First-principles data

HfRu2Si in No. 225 by PET-OMAD-S (machine-learned potential) => volume 14.3 Å³ per atom
Sb4Se4ICl3 in Cm by HSE06+D3(BJ) => energy of formation -0.52 eV per atom